First-principles data

We ran DFT (PBEsol) on antimony replacing tin (Sb_{Sn}) in Sc6PtSn2 (space group No. 157) (site fraction 1/12) and found that its energy of substitution is -0.5 eV.
We ran DFT (r2SCAN) on Ta substituting for Ti in SrTiO3 (space group Imma) (1 in 6) and found that its unit cell dimension a is 5.559 Å, its b lattice parameter is 7.847 Å, its c is 5.565 Å, its average distance from the impurity site to the 6 nearest atoms is 1.973 Å and its relative variation of the volume per atom is 1.839 %.
When neutral hydrogen at an interstitial site (H_{i}) in ScInGaN3 (space group No. 12) (24-atom supercell) is calculated with DFT (r2SCAN), the displacement d_max of the most displaced host atom is 0.237 Å.
When YFe4Si2(100) surface (space group No. 136) (slab thickness = 7.0 Å) is calculated with MS-B86bl, the calculated band gap is 0.0 eV.
We ran hybrid DFT (HSE06) on a neutral nitrogen vacancy defect (Vac_{N}) (site 2 of 2) in Sr3MnN3 (space group No. 63) (28-atom cell, chemical potentials of the pure elements) (remark: doubtful: it includes the strain energy of another functional's geometry) and found that its defect formation enthalpy ΔH_f is 2.0 eV.
We ran DFT (PBEsol) on a (110)-oriented film of Ir4Co5 (around 11 Å thick, {100} surface in the parent cubic setting, substitutional Rh on the outermost Co sites) and found that its average distance from each atom to its closest neighbor is 2.538 Å, its vertical height h between the lowest and highest atoms is 9.283 Å and its substituent–host nearest-neighbor distance in the film is 2.539 Å.
We ran DFT (r2SCAN) on neutral lithium at an interstitial site (Li_{i}) in Ge6STe5 (space group No. 1) (24-atom cell, chemical potentials of the pure elements) (remark: doubtful: it includes the strain energy of another functional's geometry) and found that its defect formation enthalpy ΔH_f is -0.3 eV.
We ran PET-MAD-S 1.6 (machine-learned potential) on Mo substituting for W in WIr3 (space group Pm-3m) (1 in 8) and found that its energy of substitution is 0.1 eV.
When the (001) surface of CaZnSn (space group Pnma) (4.0 Å film) is calculated with DFT (r2SCAN), the EA is 2.3 eV.
When Ru6Pt (space group No. 12) is calculated with HSEsol, the DOS near E_F (about ±0.4 eV) is 0.788 states/eV per atom.
We ran DFT (PBEsol) on ordered In0.5Ga0.5BAsP (space group No. 1) and found that its volumetric mass density is 4.937 g/cm^3, its average distance from each atom to its closest neighbor is 2.137 Å, its mean nearest-neighbour (NN) separation for arsenic is 2.093 Å and its mean nearest-neighbour (NN) separation for phosphorus is 2.026 Å.
We ran DFT (PBEsol) on a neutral lead vacancy defect (Vac_{Pb}) in YbPb (space group No. 123) (32-atom supercell) (remark: doubtful) and found that its DOS near E_F (about ±0.4 eV) is 4.826 states/eV per atom.
When a neutral Pt vacancy (next to 1 S and 5 Se) in TaPt2SSe5 (space group Cm) (36-atom cell, from the pure elements) is calculated with SevenNet-0 (machine-learned potential) (remark: doubtful: it includes the strain energy of another functional's geometry), the defect formation enthalpy ΔH_f is 1.9 eV.
We ran r²SCAN+D4 on a neutral boron vacancy defect (Vac_{B}) in Ga2Al3BN6 (space group No. 146) (48-atom cell, chemical potentials of the pure elements) and found that its defect formation enthalpy ΔH_f is 7.9 eV.
When ordered In0.5Al0.5S(100) surface (space group No. 140) (slab thickness = 11.7 Å) is calculated with SCAN+rVV10, the DOS near E_F (about ±0.2 eV) is 0.077 states/eV per atom.
When zirconium replacing tungsten (Zr_{W}) in sanmartinite (ZnWO4) (site fraction 1/8) is calculated with BEEF-vdW (remark: doubtful: it includes the strain energy of another functional's geometry), the energy of substitution is 1.1 eV.
We ran DFT (r2SCAN) on Pb2SeTe (space group Pmm2) and found that its volume per atom is 33 Å^3/atom.
When Nb3WMo8(001) surface (space group No. 71) (slab thickness = 4.7 Å) is calculated with DFT (PBEsol), the work function Φ is 4.0 eV.
We ran SG4 on neutral fluorine at an interstitial site (F_{i}) in BiIn2Sb3Te9 (space group No. 1) (30-atom cell, chemical potentials of the pure elements) (remark: doubtful: it includes the strain energy of another functional's geometry) and found that its defect formation enthalpy ΔH_f is -2.3 eV.
We ran OFR2 on a neutral Pd-on-Sc antisite in Mg2Sc3Pd3 (space group P63/mcm) (32-atom cell) and found that its DOS near E_F (about ±0.4 eV) is 0.686 states/eV per atom.
When GaAl2As3(11-20) surface (space group No. 156) (slab thickness = 6.0 Å) is calculated with PBEsol+D3, the ionisation energy is 5.2 eV.
We ran hybrid DFT (HSE06) on ordered In0.5Ga0.5BP2 (space group No. 38) and found that its calculated largest gap near E_F is 0.819 eV and its calculated HOMO-LUMO gap is 0.819 eV.
We ran DFT (r2SCAN) on SrPd4Ag (space group No. 216) and found that its unit cell dimension a is 7.620 Å.
We ran DFT (PBEsol) on the (001) surface of KAsF6 (space group C2/m) (16.8 Å film) and found that its calculated smallest direct gap is 5.496 eV.
We ran DFT (PBEsol) on ordered Ta0.5Nb0.5Au (space group No. 35) and found that its DOS near E_F (about ±0.2 eV) is 0.743 states/eV per atom and its mean Fermi velocity ⟨v_F⟩ is 4.779 10⁵ m/s.
When Ti2AgAl3 (space group Cmmm) is calculated with DFT (r2SCAN), the heat of formation is -0.4 eV per atom.
We ran vdW-DF2 on a neutral magnesium vacancy defect (Vac_{Mg}) in MgSc5Pt4 (space group No. 123) (40-atom supercell) and found that its DOS near E_F (about ±0.4 eV) is 0.777 states/eV per atom.
When NiBiAsO5 (space group No. 2) is calculated with DFT (r2SCAN), the maximum spin magnetic moment on a single atom is 1.698 Bohr magnetons.
When a neutral iridium vacancy defect (Vac_{Ir}) in Sr2IrN2 (space group No. 139) (25-atom supercell) is calculated with DFT (r2SCAN), the avg. 1NN radial relaxation around the defect (+ outward, − inward) is 0.328 Å and the displacement d_max of the most displaced host atom is 0.328 Å.
We ran PET-OMat-S (machine-learned potential) on NiAg2Al5 (space group No. 160) and found that its B_0 is 91 GPa.
When neutral hydrogen at an interstitial site (H_{i}) in Ta8W (space group No. 139) (27-atom supercell) is calculated with DFT (r2SCAN), the DOS near E_F (about ±0.4 eV) is 1.076 states/eV per atom.
When chlorine replacing sulfur (Cl_{S}) (site 1 of 2) in Y4CS3 (space group No. 139) (site fraction 1/12) is calculated with DFT (r2SCAN), the unit cell dimension a is 5.442 Å, the c is 10.93 Å, the average distance from the impurity site to the 6 nearest atoms is 2.908 Å and the relative variation of the volume per atom is 0.200 %.